First-principles data

[rigid-ion Morse (force field)] normal spinel Mg2SnO4 (Fd-3m, #227): VRH shear modulus G = 49.04 GPa, aggregate Young's modulus Y (VRH) = 132.5 GPa, energy relative to the Imma phase = 85.44 meV per atom, ν (Hill average) = 0.351, longitudinal wave velocity of the polycrystalline aggregate = 6.723 km/s, transverse elastic wave velocity in the polycrystal = 3.220 km/s [experimental value: longitudinal speed of sound = 6.83 km/s (spinel, polycrystal), transverse speed of sound = 3.91 km/s (spinel, polycrystal)]